A sheet of Ta2CSb2 (R-3m) (3 layers) was studied in HISS, where its density of states within about 0.2 eV of the Fermi level equals 0.312 states/eV per atom.
A neutral missing Pt atom (V_Pt) (site 1 of 4) in monoclinic Al9CuNiPt4 (Cm, No. 8) (45 atoms/cell) was studied in vdW-DF2, where its density of states within about 0.4 eV of the Fermi level equals 0.440 states/eV per atom.
Within DFT-HSE06, substitutional Al on the Mn site (Al_Mn) in tetragonal AsCsMn (P4/nmm, No. 129) (1/8 substitution) is found to have a largest spin moment on one atom of 4.196 μB.
Within r2SCAN+D3(BJ)-ATM, a neutral Zn vacancy (site 2 of 2) in Mg2Zn2STe3 (Pm) (32-atom cell, from the pure elements) (remark: doubtful: it includes the strain energy of another functional's geometry) is found to have a defect formation energy of 3.14 eV.
the (110) tetragonal CoFe2MnNi2 surface (P4/mmm, No. 123) (6.9 Å slab) was studied in PBEsol+DMFT, where its largest lasting moment of a d shell in the paramagnet equals 3.917 μB and its largest instantaneous moment of a d shell equals 3.999 μB.
Within r2SCAN+SOC, Si substituting for As (site 1 of 2) in Al2PAs (C222) (1 in 12) (remark: doubtful: it includes the strain energy of another functional's geometry) is found to have a substitution energy of 2.69 eV.
fcc iron (Fm-3m, No. 225) was studied in r2SCAN+rVV10, where its density of states within about 0.4 eV of the Fermi level equals 0.852 states/eV per atom, its spin polarisation near the Fermi level equals -69.14 % and its largest spin moment on one atom equals 2.897 μB. As measured, it has an ordered moment of 0.7 μB (γ, for Fe, neutron diffraction).
Within DFT-r2SCAN, a neutral Ca vacancy in Ca2ZrPd9 (P4/mmm) (24-atom cell) is found to have a density of states within about 0.4 eV of the Fermi level of 0.712 states/eV per atom.
the (110) tetragonal Ga2Mg4N surface (I41/amd, No. 141) (6.0 Å slab) was studied in DFT-PBEsol, where its work function equals 3.60 eV.
A neutral Ga-on-Zn antisite (Ga_Zn) (14-fold site) in tetragonal GaPd4SnZn2 (P4/mmm, No. 123) (32 atoms/cell) was studied in optPBE-vdW (remark: doubtful: the average over energy may be far from the value at the Fermi level itself, and can even change the other way), where its density of states within about 0.4 eV of the Fermi level equals 0.427 states/eV per atom.
Within r2SCAN+rVV10, substitutional K on the Ca site (K_Ca) in powellite (calcium molybdate) (1/4 substitution) is found to have a net spin moment of the cell of 1 μB and a largest spin moment on one atom of 0.135 μB.
Within MACE-MPA-0 (machine-learned potential), Fe6PtPdNi2 (P4mm) is found to have a shear modulus (Hill average) of 57.43 GPa, a Young's modulus (Hill average) of 154.0 GPa, an elastic constant C11 of 259.9 GPa, an elastic constant C12 of 67.69 GPa, an elastic constant C13 of 152.8 GPa and an elastic constant C33 of 183.2 GPa.
The (010) surface of LaCO (C2/m) (4.0 Å film) was studied in HSE06@PBE, where its ionization energy equals 5.84 eV.
tetragonal AgCa4Pd (P4/mcc, No. 124) was studied in HISS, where its calculated band gap equals 0.00 eV.
Within HSEsol, the (010) monoclinic BiScSe3 surface (P21/m, No. 11) (7.9 Å slab) is found to have an electron affinity of 4.05 eV.
Within WC, rhombohedral La2Pd (R-3m, No. 166) is found to have a density of states within about 0.4 eV of the Fermi level of 1.196 states/eV per atom.